First-principles data

We ran DD-PBE0 on HSE06 geometries on a pair made of a substitutional Mg impurity at the Al site and a substitutional C impurity at the N site in wurtzite AlN in P63mc (charge -1, spin 1/2, about C3v symmetry, nucleus: N with 3 Al at 1.84 to 1.86 Å and 1 Mg at 2.01 Å, 3.34 Å from the atom with the most spin, mean of 3 alike) and found that its ¹⁴N Fermi contact hyperfine constant is 3.09 MHz, its ¹⁴N anisotropic hyperfine constant b (A∥ = a + 2b) is 1.31 MHz, its C_Q(¹⁴N) is -0.55 MHz and its spin-up minus spin-down electron count in the atom's Voronoi cell is 0.023 electrons.
When a pair made of a substitutional O impurity at the N site and a substitutional C impurity at the B site in c-BN (charge +1, spin 1/2, about C3v symmetry, nucleus: N with 1 C at 1.44 Å and 3 B at 1.58 to 1.60 Å, 1.44 Å from the atom with the most spin, mean of 3 alike) is calculated with r²SCAN on HSE06 geometries (remark: in a test radical the isotropic part was over 25% off the all-electron value), the ¹⁴N Fermi contact hyperfine constant is -3.28 MHz and the ¹⁴N anisotropic hyperfine constant b (A∥ = a + 2b) is 1.94 MHz.
We ran PBEsol on HSE06 geometries on a pair made of a substitutional P impurity at the Si site and a substitutional Al impurity at the Si site in sinoite (Si2N2O) (charge +1, spin 1/2, about C1 symmetry, nucleus: N with 2 Si at 1.76 to 1.77 Å and 1 Al at 1.92 Å, with the most spin) and found that its ¹⁴N Fermi contact hyperfine constant is 10.2 MHz, its ¹⁴N anisotropic hyperfine constant b (A∥ = a + 2b) is 20.8 MHz, its C_Q(¹⁴N) is 1.78 MHz and its spin-up minus spin-down electron count in the atom's Voronoi cell is 0.448 electrons.
When a pair made of a substitutional N impurity at the O site and a substitutional Ca impurity at the Hf site in monoclinic HfO2 (charge +1, spin 1, on the O site with 3 Hf at a mean 2.08 Å, about C1 symmetry, nucleus: N with 1 O at 1.26 Å, 2 Hf at 2.30 to 2.93 Å and 1 Ca at 2.37 Å, part of the defect and with the most spin) is calculated with PBEsol on HSE06 geometries, the ¹⁴N Fermi contact hyperfine constant is 16.1 MHz, the ¹⁴N anisotropic hyperfine constant b (A∥ = a + 2b) is -17.0 MHz, the C_Q(¹⁴N) is 2.31 MHz and the spin-up minus spin-down electron count in the atom's Voronoi cell is 1.221 electrons.
When a pair made of F in an interstitial position and a substitutional Fe impurity at the Ga site in hexagonal GaN (charge -1, spin 5/2, about Cs symmetry, nucleus: N with 3 Ga at 1.94 to 1.95 Å and 1 Fe at 1.98 Å, 1.98 Å from the atom with the most spin) is calculated with r²SCAN on HSE06 geometries (remark: in a test radical the isotropic part was over 25% off the all-electron value), the ¹⁴N Fermi contact hyperfine constant is 5.36 MHz and the ¹⁴N anisotropic hyperfine constant b (A∥ = a + 2b) is 0.70 MHz.